When ScO$_{2}$ (#12) is calculated with Boltzmann equation in r2SCAN, the share of the lattice thermal conductivity that is tunnelling between modes at 300 K by the Boltzmann equation in r2SCAN is 1.03 %, the ratio of the best direction's lattice thermal conductivity to the worst's at 300 K by the Boltzmann equation in r2SCAN is 1.18, the lattice thermal conductivity in its worst direction at 300 K by the Boltzmann equation in r2SCAN is 22.35 W/(m K), the mean width of the phonons, as a share of their frequency, at 300 K by the Boltzmann equation in r2SCAN is 0.84 % and the mean lattice thermal conductivity in r2SCAN at 300 K is 24.4 W/(m K). When Pt$_{3}$CaO$_{6}$ (#12) is calculated with Boltzmann equation in r2SCAN, the share of the lattice thermal conductivity that is tunnelling between modes at 300 K by the Boltzmann equation in r2SCAN is 0.83 %, the ratio of the best direction's lattice thermal conductivity to the worst's at 300 K by the Boltzmann equation in r2SCAN is 4.41, the lattice thermal conductivity in its worst direction at 300 K by the Boltzmann equation in r2SCAN is 6.26 W/(m K), the mean width of the phonons, as a share of their frequency, at 300 K by the Boltzmann equation in r2SCAN is 0.83 % and the mean lattice thermal conductivity at 300 K by the Boltzmann equation in r2SCAN is 18.99 W/(m K). We ran Boltzmann equation in r2SCAN on CuGaSeS (I212121) and found that its share of the lattice thermal conductivity that is tunnelling between modes at 300 K by the Boltzmann equation in r2SCAN is 1.70 %, its ratio of the best direction's lattice thermal conductivity to the worst's at 300 K by the Boltzmann equation in r2SCAN is 1.05, its lattice thermal conductivity in its worst direction at 300 K by the Boltzmann equation in r2SCAN is 6.92 W/(m K), its mean width of the phonons, as a share of their frequency, at 300 K by the Boltzmann equation in r2SCAN is 2.27 % and its mean lattice thermal conductivity at 300 K by the Boltzmann equation in r2SCAN is 7.11 W/(m K). When AlGaBe$_{6}$Ag$_{2}$O$_{10}$ (#164) is calculated with Boltzmann equation in r2SCAN, the share of the lattice thermal conductivity that is tunnelling between modes at 300 K by the Boltzmann equation in r2SCAN is 0.80 %, the ratio of the lattice thermal conductivity in r2SCAN at 300 K in the best direction to that in the worst is 3.9, the lattice thermal conductivity in r2SCAN at 300 K in the worst direction is 18.0 W/(m K), the mean width of the phonons, as a share of their frequency, in r2SCAN at 300 K is 0.6 % and the mean lattice thermal conductivity at 300 K by the Boltzmann equation in r2SCAN is 52.89 W/(m K). When In2Ga3O6N (Imm2) is calculated with Boltzmann equation in r2SCAN, the share of the lattice thermal conductivity that is tunnelling between modes at 300 K by the Boltzmann equation in r2SCAN is 1.08 %, the ratio of the best direction's lattice thermal conductivity to the worst's at 300 K by the Boltzmann equation in r2SCAN is 5.30, the lattice thermal conductivity in its worst direction at 300 K by the Boltzmann equation in r2SCAN is 6.77 W/(m K), the mean width of the phonons, as a share of their frequency, at 300 K by the Boltzmann equation in r2SCAN is 1.00 % and the mean lattice thermal conductivity in r2SCAN at 300 K is 19.5 W/(m K). We ran Boltzmann equation in r2SCAN on PtMgTeO$_{6}$ (#150) and found that its share of the lattice thermal conductivity that is tunnelling between modes at 300 K by the Boltzmann equation in r2SCAN is 1.39 %, its ratio of the best direction's lattice thermal conductivity to the worst's at 300 K by the Boltzmann equation in r2SCAN is 1.04, its lattice thermal conductivity in its worst direction at 300 K by the Boltzmann equation in r2SCAN is 24.96 W/(m K), its mean width of the phonons, as a share of their frequency, at 300 K by the Boltzmann equation in r2SCAN is 0.63 % and its mean lattice thermal conductivity in r2SCAN at 300 K is 25.7 W/(m K). When CuCeS$_{2}$ (#14) is calculated with Boltzmann equation in r2SCAN, the share of the lattice thermal conductivity that is tunnelling between modes at 300 K by the Boltzmann equation in r2SCAN is 22.95 % and the mean width of the phonons, as a share of their frequency, in r2SCAN at 300 K is 6.7 %. We ran Boltzmann equation in r2SCAN on Sn$_{2}$O$_{9}$P$_{2}$ (#62) and found that its share of the lattice thermal conductivity that is tunnelling between modes at 300 K by the Boltzmann equation in r2SCAN is 22.56 % and its mean width of the phonons, as a share of their frequency, at 300 K by the Boltzmann equation in r2SCAN is 3.28 %. When Cd$_{2}$Ge$_{2}$As$_{3}$P (#5) is calculated with Boltzmann equation in r2SCAN+rVV10, the share of the lattice thermal conductivity that is tunnelling between modes at 300 K by the Boltzmann equation in r2SCAN is 0.87 %, the ratio of the best direction's lattice thermal conductivity to the worst's at 300 K by the Boltzmann equation in r2SCAN is 1.07, the lattice thermal conductivity in its worst direction at 300 K by the Boltzmann equation in r2SCAN is 6.85 W/(m K), the mean width of the phonons, as a share of their frequency, at 300 K by the Boltzmann equation in r2SCAN is 1.20 % and the mean lattice thermal conductivity at 300 K by the Boltzmann equation in r2SCAN is 7.16 W/(m K). When Cu$_{2}$B$_{2}$Se$_{3}$S (#5) is calculated with Boltzmann equation in r2SCAN, the share of the lattice thermal conductivity that is tunnelling between modes at 300 K by the Boltzmann equation in r2SCAN is 2.00 %, the ratio of the lattice thermal conductivity in r2SCAN at 300 K in the best direction to that in the worst is 1.1, the lattice thermal conductivity in r2SCAN at 300 K in the worst direction is 6.75 W/(m K), the mean width of the phonons, as a share of their frequency, in r2SCAN at 300 K is 1.7 % and the mean lattice thermal conductivity at 300 K by the Boltzmann equation in r2SCAN is 7.03 W/(m K). When InAuZn$_{2}$Te$_{4}$ (#82) is calculated with Boltzmann equation in r2SCAN, the share of the lattice thermal conductivity that is tunnelling between modes at 300 K by the Boltzmann equation in r2SCAN is 10.57 %, the ratio of the best direction's lattice thermal conductivity to the worst's at 300 K by the Boltzmann equation in r2SCAN is 1.14, the lattice thermal conductivity in its worst direction at 300 K by the Boltzmann equation in r2SCAN is 0.91 W/(m K), the mean width of the phonons, as a share of their frequency, at 300 K by the Boltzmann equation in r2SCAN is 5.02 % and the mean lattice thermal conductivity at 300 K by the Boltzmann equation in r2SCAN is 1.00 W/(m K). When Pt$_{5}$Pd$_{3}$Se$_{8}$ (#47) is calculated with Boltzmann equation in r2SCAN, the share of the lattice thermal conductivity that is tunnelling between modes at 300 K by the Boltzmann equation in r2SCAN is 1.24 %. We ran Boltzmann equation in r2SCAN on Al4CON2 (I-42m) and found that its share of the lattice thermal conductivity that is tunnelling between modes at 300 K by the Boltzmann equation in r2SCAN is 0.39 %, its ratio of the best direction's lattice thermal conductivity to the worst's at 300 K by the Boltzmann equation in r2SCAN is 1.01, its lattice thermal conductivity in its worst direction at 300 K by the Boltzmann equation in r2SCAN is 88.34 W/(m K), its mean width of the phonons, as a share of their frequency, at 300 K by the Boltzmann equation in r2SCAN is 0.32 % and its mean lattice thermal conductivity in r2SCAN at 300 K is 88.55 W/(m K). We ran Boltzmann equation in r2SCAN on tetragonal TiPbO$_{3}$ (#99) and found that its share of the lattice thermal conductivity that is tunnelling between modes at 300 K by the Boltzmann equation in r2SCAN is 6.00 %, its ratio of the best direction's lattice thermal conductivity to the worst's at 300 K by the Boltzmann equation in r2SCAN is 1.81, its lattice thermal conductivity in its worst direction at 300 K by the Boltzmann equation in r2SCAN is 3.69 W/(m K), its mean width of the phonons, as a share of their frequency, at 300 K by the Boltzmann equation in r2SCAN is 3.50 % and its mean lattice thermal conductivity in r2SCAN at 300 K is 5.7 W/(m K). Measurements on it find a thermal conductivity of 2 W/(m K) (single crystal). When ZnMgSe$_{2}$ (#115) is calculated with Boltzmann equation in r2SCAN+rVV10, the share of the lattice thermal conductivity that is tunnelling between modes at 300 K by the Boltzmann equation in r2SCAN is 0.00 %, the ratio of the best direction's lattice thermal conductivity to the worst's at 300 K by the Boltzmann equation in r2SCAN is 1.14, the lattice thermal conductivity in r2SCAN with dispersion forces at 300 K in the worst direction is 14 W/(m K), the mean width of the phonons, as a share of their frequency, at 300 K by the Boltzmann equation in r2SCAN is 0.70 % and the mean lattice thermal conductivity at 300 K by the Boltzmann equation in r2SCAN is 15.25 W/(m K). When SnZrO$_{4}$ (#29) is calculated with Boltzmann equation in r2SCAN, the share of the lattice thermal conductivity that is tunnelling between modes at 300 K by the Boltzmann equation in r2SCAN is 6.09 %, the ratio of the best direction's lattice thermal conductivity to the worst's at 300 K by the Boltzmann equation in r2SCAN is 1.32, the lattice thermal conductivity in its worst direction at 300 K by the Boltzmann equation in r2SCAN is 7.74 W/(m K), the mean width of the phonons, as a share of their frequency, at 300 K by the Boltzmann equation in r2SCAN is 1.33 % and the mean lattice thermal conductivity in r2SCAN at 300 K is 9.3 W/(m K).